hexagonal InHf4GeC2 (P-6m2)
functional: r2SCAN
ρλ along the worst axis: 27.8 ×10⁻¹⁶ Ω m²

SrScPt2Zn (I-4m2)
functional: r2SCAN
modulus of the scandium nuclear quadrupole coupling e²Qq/h: 8.17 MHz
highest-frequency Sc NQR line: 1.75 MHz
Vzz at the Zn nucleus: 0.98 ×10²¹ V/m²
ηQ(Zn): 0.00
modulus of the zinc nuclear quadrupole coupling e²Qq/h: 2.89 MHz
highest-frequency Zn NQR line: 0.866 MHz

monoclinic HgTl3Se2 (C2/m)
functional: r2SCAN+rVV10
intraband plasma frequency: 2.93 eV
rms electron group velocity at EF: 5.86 ×10⁵ m/s
resistivity–mean free path product (ρλ): 35.7 ×10⁻¹⁶ Ω m²
lowest Drude plasma frequency: 2.53 eV
plasma frequency along the direction where it is highest: 3.34 eV
resistivity–mean free path product along the best axis: 27.3 ×10⁻¹⁶ Ω m²

tetragonal Pt2RuNi (I4/mmm)
functional: HSE06
calculated band-gap energy: 0.00 eV

hexagonal Co3Li2Na3N3 (P-62m)
functional: r2SCAN
avg. spin mag. moment per Co (own + induced): 1.71 Bohr magnetons

rhombohedral Bi2Au3K2Fr (R-3m)
functional: r2SCAN+rVV10
calculated minimum vertical gap between the valence and conduction bands: 1.12 eV
calculated Eg^SOC: 0.75 eV
calculated minimum vertical band gap in the presence of SOC: 0.75 eV

tetragonal Fe3MnSi8 (P4/mmm)
functional: r2SCAN
intraband plasma frequency: 2.07 eV
rms electron group velocity at EF: 2.55 ×10⁵ m/s
resistivity–mean free path product (ρλ): 38.6 ×10⁻¹⁶ Ω m²
lowest Drude plasma frequency: 1.71 eV
plasma frequency along the direction where it is highest: 2.23 eV
resistivity–mean free path product along the best axis: 33.3 ×10⁻¹⁶ Ω m²

RbAg2AuS2 (C2/m)
functional: r2SCAN+rVV10 shifted to the HSE06 gap
calculated E_onset − Eg: 0.61 eV
energy at which direct absorption first reaches 10 per micrometre: 3.25 eV
direct optical absorption coefficient α at λ = 589 nm: 0.00 per μm
η_max of an ideal 0.5 μm thick solar cell (direct transitions only): 3.7 %

Ca2FeAgN (P4/mmm)
functional: r2SCAN
electronic DOS at the Fermi energy: 0.77 per eV per atom

cubic CuHf3 (Pm-3n)
functional: r2SCAN
electronic DOS at the Fermi energy: 1.02 per eV per atom

monoclinic HfZn2O4 (C2/m)
functional: r2SCAN
elastic tensor component C11: 149 GPa
elastic tensor component C12: 75.8 GPa
elastic tensor component C13: 119 GPa
elastic tensor component C22: 296 GPa
elastic tensor component C23: 111 GPa
elastic tensor component C33: 201 GPa

Ti4OS8Cl6 (C2/c)
functional: r2SCAN+rVV10 shifted to the HSE06 gap
long-wavelength refractive index: 2.24
high-frequency dielectric constant: 5.01
refractive index n (λ = 589 nm): 2.38
optical anisotropy Δn in the long-wavelength limit: 0.028
refractive-index anisotropy at 589 nm: 0.038
energy at which direct absorption first reaches 1 per micrometre: 2.78 eV